First-principles data

h-boron nitride (space group P63/mmc), Si at the B position complexed with C at the N position, at the measured lattice, charge 0, atom: B with 2 N at 1.44 to 1.47 Å and 1 C at 1.47 Å, 1.5 Å from the defect by PBEsol ΔSCF on r²SCAN geometries (remark: such values missed their lab check, which had only other elements) → binding-energy shift of the B 1s photoemission peak from its position in the defect-free material -1.12 eV